formula	symmetry	system	theory	remark	result
SnSiO₄	#5	P = 3 GPa	PBEsol+D3(BJ)	-	electron effective mass 0.72 m_e
hafnium titanate	#7	(001) plane strained biaxially by +1%, remaining dimensions unchanged	GGA-PBE	doubtful	directionally averaged hole effective mass (harmonic mean) 2.759 m_e
GeSSe	-	2D form, at the lattice parameters of SnSSe	PET-OMat-S (machine-learned potential)	without LO-TO splitting	highest-frequency Γ mode without LO–TO splitting 309 cm-1
Zr₂CN	#12	-	LDA (VWN)	-	electronic DOS in a window of about ±0.4 eV centered on the Fermi energy 0.265 states/eV per atom
lithium indium telluride	#156	(0001) plane strained biaxially by +2.25%, remaining dimensions unchanged	PW91	-	wavenumber of the lowest-lying optical phonon at the Brillouin zone centre (negative if imaginary) 31.83 cm-1
PdTaNbS₆	-	2D form	GGA-PBE	-	E_vac − E_F 5.54 eV
CuCd	#221	+0.5% equibiaxial strain in (001)	r²SCAN	-	electronic DOS in a window of about ±0.2 eV centered on the Fermi energy 0.249 states/eV per atom; average band velocity magnitude at E_F 14.53 10⁵ m/s; energy relative to the unstrained structure 0.403 meV atom⁻¹; mean in-plane stress σ_∥ (positive = tensile) 0.626 GPa
HfVN₂	#47	-1.5% equibiaxial strain in (001)	SevenNet-0 (machine-learned potential)	-	energy relative to the unstrained structure 8.391 meV atom⁻¹; mean in-plane stress σ_∥ (positive = tensile) -8.953 GPa
GdZnTl	#194	+1.6% equibiaxial strain in (0001)	SevenNet-0 (machine-learned potential)	-	mean atomic volume 24.1 Å3/atom
InNa2AgO2	I4mm	-	MACE-MPA-0+D3(BJ) (machine-learned potential)	without LO-TO splitting	highest-frequency Γ mode without LO–TO splitting 495 cm-1
Sc₂InAlN₄	#10	+1.8% [100]/[010] shear strain	GGA-PBEsol	-	energy relative to the unstrained structure 1.459 meV atom⁻¹; τ 2.384 GPa
NaLiNb₂O₆	#146	+2.25% [0001]/[112̄0] shear strain	GGA-PBEsol	-	⟨d_NN⟩ 1.950 Å; min. O–1NN distance 1.869 Å; maximum first-shell bond length around oxygen 2.307 Å